| Compound | Case | Theory | Remark | Smallest bonded Hf–O distance [Å] | Maximum bond distance r$_{max}$(Hf–O) [Å] | Hf(surface)-Cl(adsorbate) bond distance [Å] |
|---|---|---|---|---|---|---|
| bare monoclinic HfO2(-111) | surface Hf atom (bonded to 6 O, and to Cl of the adsorbate; 1.3 Å below the adsorbate-free surface's top heavy atom; one of 3 alike) beside reacted SiMe2Cl2 (split into C2H6ClSi (on Hf and O) and Cl (on Hf)), coverage 0.76 per nm² | r2SCAN+rVV10 | other products may be lower | 2.05 | 2.19 | 2.61 |